Calculations on the reaction O-H* + Ru(tmm)(CO)3 → O-Ru(CO)3(tmm·H)* (Ru(tmm)(CO)3 = tricarbonyl(trimethylenemethane)ruthenium) on amorphous Ta2O5 film surface with an areal OH density of 4.7/nm² (1.27 nm² supercell) with optB88-vdW//r2SCAN+rVV10 (remark: not checked against measurements; one patch of a glass that a learned potential made; the slab has a lower form) yield an energy of the adsorbed products relative to the separated reactants of -1.05 eV.

Calculations on OSiO* → SiO* + O* on the Si-terminated TaSi2(10-12) surface with rev-vdW-DF2 (remark: not checked against measurements; the surface itself rearranges) yield a ΔEr (each adsorbed species calculated separately) of -0.29 eV.

Calculations on H–I bond cleavage in adsorbed HI, leaving H* and I*, on CoSi(100) with mixed Co/Si termination with RPBE//rev-vdW-DF2 (remark: not checked against measurements) yield a ΔEr (each adsorbed species calculated separately) of -1.01 eV.

Calculations on the reaction TiH(NH2)* → TiH* + NH2* on N/Ti-terminated TiN(100) with r2SCAN+rVV10//rev-vdW-DF2 (remark: this method puts whole depositions too far uphill) yield a ΔEr (each adsorbed species calculated separately) of 1.83 eV.